## SiO2/Si(110) stack, Si atom (bonded to 1 H at 1.49 Å and 3 Si at 2.35 to 2.38 Å; 4.2 Å from the defect's centre; 0.9 Å into the Si from the interface) at interstitial H (charge +1; 0.1 Å into the amorphous SiO2 from the interface) in a stack
r²SCAN ΔSCF on HSE06 geometries results
remark: atoms' shifts narrowly missed their lab check; one small model of the interface; atoms move off their sites; the frozen core made Si's shifts 12% too large in test molecules
core-level Si 2p binding-energy shift (relative to the same atom without the defect): 0.41 eV